Computed values

DFT-r2SCAN gives polar o-Hf$_{0.5}$Zr$_{0.5}$O$_2$ with 6.25% of the cations replaced by Gd and 1.56% of the O sites left vacant as compensation (mechanically free, single Hf$_{15}$Zr$_{15}$Gd$_2$O$_{63}$ SQS, monodomain, long axis as 1, polarization as 3, sign of P taken from the fluorite reference) (remark: not checked against measurements) a stiffness matrix element C11 of 350 GPa, a stiffness matrix element C22 of 379 GPa, a stiffness matrix element C33 of 377 GPa, a stiffness matrix element C23 of 125 GPa, a stiffness matrix element C13 of 107 GPa and a stiffness matrix element C12 of 138 GPa.
r2SCAN+rVV10 predicts that a loss peak (mostly the O-H stretch of OH bonded to two Zr; the higher in wavenumber of 2 such) in the infrared difference spectrum (after less before, reacting groups only, field normal to the surface, 20 cm-1 line width) of the step O-H* + HfCl4 → O-HfCl3* + HCl on hydroxyl-covered monoclinic ZrO$_2$($\bar{1}$11) with 4.5 bridged OH groups per nm² (1.3 nm² supercell) (remark: not checked against measurements; the product may have lower forms) has an I$_{IR}$ lost per cell (one line of equal height) of 20 km/mol.
DFT-r2SCAN gives an In atom (bonded to 6 O; 2.48 Å from the defect) at interstitial H (charge +1; as a hydroxyl; nearest metals Ga at 2.4 Å, In at 2.5 Å, In at 2.7 Å, In at 2.9 Å and In at 3.0 Å) in amorphous InGaZnO4 (remark: not checked against measurements; a learned potential made the glass; without the cell's charged background, about 0.2 eV higher per unit of positive charge; with the core hole its sign may differ) an initial-state In 1s core-level binding energy shift relative to the In average in the defect-free film of 0.39 eV and an In 1s BE shift (initial state only, same atom, defective minus pristine) of 0.36 eV.
PBE0-D3(BJ)//ωB97X-D3(BJ) gives the gas-phase dissociative electron attachment e⁻ + PhCHO → Ph⁻ + HCO (parent molecule: benzaldehyde) (remark: not checked against measurements) a thermochemical threshold at 0 K of 3.26 eV.
DFT-r2SCAN gives cubic Cu (copper) (space group Fm$\bar{3}$m) (under uniaxial tension along [111], all other stress components relaxed) (remark: past the first instability in r2SCAN) a spacing of the Cu-Cu neighbours stretched most by the load at 12.5% strain in tension of 2.725 Å, a spacing of the Cu-Cu neighbours stretched most by the load at 15% strain in tension of 2.767 Å, a spacing of the Cu-Cu neighbours stretched most by the load at 17.5% strain in tension of 2.810 Å, a spacing of the Cu-Cu neighbours stretched most by the load at 18.1% strain in tension of 2.820 Å, a spacing of the Cu-Cu neighbours stretched most by the load at 18.8% strain in tension of 2.831 Å and a spacing of the Cu-Cu neighbours stretched most by the load at 20% strain in tension of 2.853 Å.
rev-vdW-DF2 predicts that the elementary step CHNC* + * → HCN* + C* on Mo(111) (remark: not checked against measurements) has a Δ$_r$E for separately adsorbed species of -0.63 eV.
transition-state theory on rev-vdW-DF2//r2SCAN+rVV10 predicts that the reaction [C5H14NSi]* + Hf(NMe2)4 → NMe2* + [C5H14NSi]Hf(NMe2)3* (Hf(NMe2)4 = tetrakis(dimethylamido)hafnium) at a full inhibitor layer of (dimethylamino)trimethylsilane (bound by SiMe3(NMe2) → SiC5H14N* + ½ H2; 2.0 per nm²) on bare Co(0001) surface (cell footprint 1.47 nm², gas pressure set to 10 Pa) (remark: not checked against measurements; a structure isn't fully relaxed; from a constrained structure, not a true saddle; the final products' energy is unknown; with estimated vibrations) has a log10 of the net rate per site in s⁻¹ at 150 °C, ignoring competing reactions of -26.3, a log10 of the net rate per site in s⁻¹ at 250 °C, ignoring competing reactions of -22.3 and a log10 of the net rate per site in s⁻¹ at 350 °C, ignoring competing reactions of -19.6.
DFT-r2SCAN predicts that interstitial Ru in ferroelectric LiTaO3 (space group R3c) has a nearest-neighbor Ru-O distance (charge state +6) of 1.89 Å, a nearest-neighbor Ru-O distance (charge state +5) of 1.95 Å, a nearest-neighbor Ru-O distance (charge state +4) of 1.98 Å, a nearest-neighbor Ru-O distance (charge state +3) of 2.01 Å, a nearest-neighbor Ru-O distance (charge state +2) of 2.08 Å and a nearest-neighbor Ru-O distance (charge state +1) of 2.11 Å.
r2SCAN+rVV10 predicts that rock salt GaN with Zn on 12.5% of the cation sites and Zr on 12.5% of the cation sites (stress-free, one quasi-random Ga36Zn6Zr6N48 cell) has a crystal volume per cation-sublattice site of 19.73 Å3.
harmonic transition-state theory on rev-vdW-DF2 gives the surface reaction Al(N(CH$_3$)$_2$)2F(ads) → Al(N(CH$_3$)$_2$)F(ads) + N(CH$_3$)$_2$(ads) on Al$_3$Ta(110) with Al termination (remark: this method missed its lab check on barriers) a 200 °C forward rate constant, log10(k/s⁻¹) of 2.9, a 300 °C forward rate constant, log10(k/s⁻¹) of 4.7, a 400 °C forward rate constant, log10(k/s⁻¹) of 6.0, a log10 of the reverse rate constant in s⁻¹ at 300 °C, per site at unit coverages of 7.7 and a log₁₀ of the surface reaction probability per collision from the gas phase at 300 °C of 0.0.
PBEsol ΔSCF on r2SCAN+rVV10 geometries gives a Cl atom (bonded to Ta, and to Al of the surface; Cl-Ta 2.72 Å, Cl-surface Al 2.31 Å) of intact adsorbed TaCl5 on am-Al$_2$O$_3$ with a surface F concentration of 7.2 at./nm² (surface concentration Γ = 0.90 nm⁻²) (remark: not checked against measurements; one small patch, and a learned potential made the glass; the surface is metastable, as it has a lower form; a bond of the surface opens) a Cl 2p3/2 XPS chemical shift with respect to the Cl atom of gas-phase TaCl$_5$ that is bound to Ta and lies 2.32 Å from its non-hydrogen neighbour of -0.29 eV.
DFT-r2SCAN predicts that the complex formed by a H interstitial defect and a C interstitial defect in Si (silicon) (charge +1, Cs symmetry, local vibrational mode: the 7th highest of 7, mostly of atoms other than the defect's H and C) has a kinetic energy fraction of the mode localized on the larger contributor of the 2 Si neighbors at 1.92 Å from the defect C of 0.17, a lesser of the fractional contributions to the mode kinetic energy from the 2 Si neighbours 1.92 Å away from the C of the defect of 0.17, a fraction of the mode's kinetic energy on a Si atom 1.80 Å from the defect's C atom of 0.10, a fractional contribution of the defect's carbon atom to the kinetic energy of the mode of 0.08, a fraction of the mode's kinetic energy on a nearby Si atom (largest contribution among 4 such atoms) of 0.07 and a mode kinetic energy fraction on the 2nd-largest contributor of 4 nearby Si atoms of 0.07.